DFT results

* Ca$_{2}$HgNSb in P4/mmm, tetragonal: PET-MAD-S 1.6 (machine-learned potential) single-crystal elastic constant C44 39.97 GPa, Poisson's ratio (Hill) 0.253, speed of sound (longitudinal, polycrystalline) 4.231 km/s, transverse wave speed c$_{T}$ in a polycrystalline solid 2.434 km/s, Debye temperature from elastic wave velocities 288.2 K
* Ba$_{3}$Sr in Fm-3m, cubic: PBEsol electronic density of states near the Fermi level (within about 0.2 eV) 1.474 states/eV per atom, average band velocity magnitude at E$_{F}$ 2.617 10⁵ m/s, directionally averaged bare plasma frequency 2.523 eV, ρ × λ (directional average) 26.06 10⁻¹⁶ Ω m²
* AlInN$_{2}$ in P-4m2, tetragonal: optB88-vdW computed bandgap energy 1.05 eV; vs expt.: Al0.5In0.5N (alloy, wurtzite, P63mc): optical gap 2.56 eV (film, sputtered on sapphire, degenerate n-type 10^20-10^21 cm-3, Burstein-Moss shifted)
* Mg4ZnS3Se2 in Cm: MACE-MPA-0 (machine-learned potential) B$_{0}$ 54 GPa
* Mo$_{2}$Ru$_{3}$Al in Cmmm, orthorhombic: r2SCAN+SOC electronic density of states near the Fermi level (within about 0.2 eV) 0.785 states/eV per atom
* InBP$_{2}$ in Pmc2$_{1}$, orthorhombic: HSE06 computed min. direct gap 1.015 eV
* BaPtIn3 in I4mm: BLYP electronic density of states near the Fermi level (within about 0.2 eV) 0.566 states/eV per atom
* Na$_{2}$LiGaI$_{4}$ in I4/mmm, tetragonal: HSE06 a-axis length 6.472 Å, unit-cell parameter c 12.69 Å, crystal density 3.937 g/cm³, average nearest-neighbor distance ⟨d$_{NN}$⟩ 3.099 Å
* CaSn$_{2}$Se$_{2}$S in Amm2, orthorhombic: optB88-vdW volume per atom 26.4 Å^3/atom
* AuZn5 in P-62m: BEEF-vdW (remark: without LO-TO splitting) highest phonon wavenumber at q = 0 (without LO–TO splitting) 170 cm^-1
* Ir2Cu2Pd in C2/m: PET-MAD-S 1.6 (machine-learned potential) volume per atom 13.5 Å^3/atom
* PdSe$_{2}$F in C222$_{1}$, orthorhombic: LDA electronic density of states near the Fermi level (within about 0.2 eV) 0.530 states/eV per atom
* Zn3CdO2S2 in C2, +1% biaxial strain in the (001) plane: PBEsol (remark: doubtful) ⟨ε$_{∞}$⟩ 6.377, long-wavelength index of refraction (isotropic average) 2.525
* Sr$_{2}$Sc$_{2}$O$_{5}$ in C2/m, monoclinic: MACE-MPA-0 (machine-learned potential) formation enthalpy -3.29 eV/atom
* SO3 in P21/c: HSE06+D3(BJ) (remark: without LO-TO splitting) highest phonon wavenumber at q = 0 (without LO–TO splitting) 1564 cm^-1
* KTlS$_{3}$ in Cmc2$_{1}$, orthorhombic, under +1.12% shear between [001] and [010]: HSE06 computed min. direct gap 1.820 eV